Computed values

With r2SCAN+SOC, we obtain for monoclinic Na4AlV3O8 [C2/m, no. 12] a magnetic anisotropy constant of 0.12 MJ/m³ and a magnetic anisotropy energy of 0.041 meV per magnetic atom.
Calculations on p-type conduction in rhombohedral SrNiF6 [R-3m, no. 166] with HSE06+SOC yield a Seebeck coefficient at 300 K (doping 1e+18 per cm³) of 657 μV/K, a Seebeck coefficient at 300 K (doping 1e+19 per cm³) of 459 μV/K, a Seebeck coefficient at 300 K (doping 1e+20 per cm³) of 266 μV/K and a Seebeck coefficient at 300 K (doping 1e+21 per cm³) of 104 μV/K.
Calculations on Ba3P4 (110) with an InGaN2 (010) [wurtzite (10-10)] overlayer with r2SCAN+rVV10 yield an interface dipole of 2.02 eV.
With r2SCAN+U, we obtain for rhombohedral CoAlO3 [R-3, no. 148] an electron polaron mass of 3.9 m_e.
Calculations on the iron/cadmium telluride (001) interface with r2SCAN with HSE06 band edges (remark: this method failed a lab check: a barrier's change between two contacts on one III–V crystal; this method failed a lab check: a barrier's change between two nitrides or other such compounds on Si or Ge) yield an electron barrier of 0.43 eV and a hole barrier of 0.82 eV. Experimentally, Fe on CdTe has a Schottky barrier for electrons of 0.78 eV (300 K, n-type, highest reported value).
With r2SCAN+SOC, we obtain for monoclinic CaFe2Ge2 [C2/m, no. 12] a magnetic anisotropy constant of 0.11 MJ/m³ and a magnetic anisotropy energy of 0.029 meV per magnetic atom.
With DFT-r2SCAN, we obtain for orthorhombic TaPtCu [Imm2, no. 44] a field gradient Vzz (Ta) of 1.63 ×10²¹ V/m², a field gradient's asymmetry (Ta) of 0.67, a field gradient Vzz (Pt) of 1.22 ×10²¹ V/m² and a field gradient's asymmetry (Pt) of 0.65.
With DFT-r2SCAN, we obtain for tetragonal Ni4IrPd3 [I4/mmm, no. 139] a quadrupole coupling size (Ir) of 98.8 MHz and a highest NQR line (Ir) of 49.4 MHz.
With r2SCAN+SOC, we obtain for orthorhombic C2H8Cl2MnN4O2 [Iba2, no. 45] a magnetic anisotropy constant of 0.073 MJ/m³ and a magnetic anisotropy energy of 0.091 meV per magnetic atom.
With HSE06 with a spin-orbit shift, we obtain for a lead iodide/BiITe van der Waals heterostructure a calculated lower sheet's gap of 0.974 eV and a calculated upper sheet's gap of 2.450 eV.
Calculations on CuPd(110) on AlPO4(10−12) (berlinite structure) with r2SCAN+rVV10 with HSE06 band edges yield an electron barrier of 3.57 eV.
With r2SCAN+SOC, we obtain for tetragonal V3Au2 [I4/mmm, no. 139] a magnetic anisotropy constant of 0.15 MJ/m³ and a magnetic anisotropy energy of 0.037 meV per magnetic atom.
With r2SCAN+SOC, we obtain for tetragonal MnRh4ZnGa2 [P4/mmm, no. 123] an orbital moments (spins along b, Mn) of 0.023 μB and an orbital moments (spins along c, Mn) of 0.023 μB.
With DFT-r2SCAN, we obtain for the 193Ir Mössbauer spectrum of BaGaIrO6 [P312] a quadrupole splitting (Ir) of -3.90 mm/s, a field gradient Vzz (Ir) of -25.2 ×10²¹ V/m² and a field gradient's asymmetry (Ir) of 0.18.
Calculations on orthorhombic K3Y(BO3)2 [Pnnm, no. 58] (at 300 K) with DFT-r2SCAN yield a lattice thermal conductivity within one 100 nm grain (a) of 0.95 W/(m K) and a lattice thermal conductivity within one 100 nm grain (c) of 1.3 W/(m K).
With r2SCAN with HSE06 band edges, we obtain for niobium incorporated on the zirconium sublattice in cubic zirconium oxide sulfide (in the growth that favours it most) a formation energy with Fermi level in mid gap of 0.74 eV.